SnGeO4 (space group I41md), (110) surface, 9.4 Å film by GGA-PBEsol => electron affinity 6.51 eV
CsTiI2Cl (space group P4/mmm) by RPBE => near-Fermi-level density of states (DOS, window half-width ≈ 0.4 eV) 0.535 states/eV per atom, electron spin polarization in an energy window around E_F 99.57 %, maximum spin magnetic moment on a single atom 1.631 Bohr magnetons
half-Heusler TiCoAs (space group F-43m) by GGA-PBE => linear birefringence (e-ray index minus o-ray index) 0.000
SiSn (space group P3m1), (11-20) surface, 8.5 Å film, hydrogen-capped by GGA-PBE (remark: doubtful: it includes the strain energy of another functional's geometry) => surface energy referenced to the bulk and molecular H2 0.283 J/m²